Computed values

We ran PBEsol on HSE06 bands + SOC on SiGe (space group No. 187) (+1% biaxial strain in the (0001) plane) (remark: doubtful) and found that its 300 K hole mobility μp, avg. over crystal directions is 3505 cm²/Vs and its μh (strain-plane average, 300 K) is 4405 cm²/Vs.
When BeZn3SSe3 (space group No. 156) is calculated with SCAN+rVV10, the theoretical band gap Eg is 2.35 eV.
We ran MS-B86bl on TiRu2Si (space group Fm-3m) and found that its atomic volume is 13.3 A^3/atom.
When ZrNbMo2N4 (space group No. 25) is calculated with r²SCAN, the intrinsic resistivity at 300 K is 38.3 μΩ cm.
We ran LDA on ZnPd2In (space group No. 123) (remark: without LO-TO splitting) and found that its top zone-centre optical mode is 217 cm⁻¹.
When Mg3ZnSeTe3 (space group No. 8) is calculated with HSE, the lowest zone-center optical phonon frequency (negative if imaginary) is 43.00 cm⁻¹.
We ran r²SCAN on In2Ga2P3Bi (space group No. 35) and found that its Voigt–Reuss–Hill shear modulus is 33.37 GPa, its E_Hill is 84.98 GPa, its Poisson's ratio (Hill) is 0.273, its polycrystalline longitudinal elastic wave velocity vl is 4.432 km s⁻¹, its S-wave velocity of the polycrystalline material is 2.476 km s⁻¹ and its Debye temperature from elastic constants is 278.5 K.
When LaZn4Ag2 (space group I4/mmm) is calculated with SCAN, the DOS near EF (about ±0.2 eV) is 0.276 states/eV per atom.
When Cr2CoAl3 (space group No. 123) is calculated with GGA-PBEsol (remark: not the ground state), the C13 is 131.4 GPa, the C33 is 206.7 GPa, the C44 is 132.1 GPa, the largest on-site spin moment is 2.273 Bohr magnetons, the Poisson's ratio (Hill) is 0.258 and the polycrystalline longitudinal elastic wave velocity vl is 6.819 km s⁻¹.
We ran HSE on Lu4S3O4 (space group No. 38) (on the lattice of Y4S3O4) and found that its theoretical band gap Eg is 2.90 eV.
We ran PET-OMat-S (machine-learned potential) on In7PAs6 (space group R3m) and found that its Voigt–Reuss–Hill shear modulus is 26.56 GPa, its E_Hill is 67.56 GPa, its C11 is 89.98 GPa, its C12 is 31.28 GPa, its C13 is 26.18 GPa and its C33 is 97.43 GPa.
We ran PET-MAD-S 1.6 (machine-learned potential) on LaMgAg (space group No. 139) (remark: doubtful: it relaxed to a cell whose proportions differ from the given one's by over 8%) and found that its lowest zone-center optical phonon frequency (negative if imaginary) is 63.98 cm⁻¹.